Simulation summary

[HSE06 on r2SCAN geometries] SiC (F-43m), Sc on Si's site at the Si core of the Lomer edge dislocation, Burgers vector 1/2⟨110⟩, line along ⟨110⟩, glide plane (001), core structure: 5/7 ring, one defect per 12.3 Å of line (remark: the same calculation in r2SCAN missed its lab check in Si; the crystal between the cell's cores is strongly sheared): E_b to the dislocation (E_b > 0 attractive), E_F − E_VBM = 0.34 eV = 2.08 eV, E_b to the dislocation (E_b > 0 attractive), E_F − E_VBM = 2.18 eV = 2.22 eV
[HSE06 on r2SCAN geometries] GaAs (F-43m), Mg on Ga's site at the As core of the Frank partial of vacancy type, Burgers vector 1/3⟨111⟩, line along ⟨110⟩, fault plane (111), lowest core structure found, one defect per 16.0 Å of line (remark: the same calculation in r2SCAN missed its lab check in Si; includes the potential of a charged line, which depends on the cell): E_b to the dislocation (E_b > 0 attractive), E_F − E_VBM = 0.26 eV = 1.68 eV, E_b to the dislocation (E_b > 0 attractive), E_F − E_VBM = 1.22 eV = 0.88 eV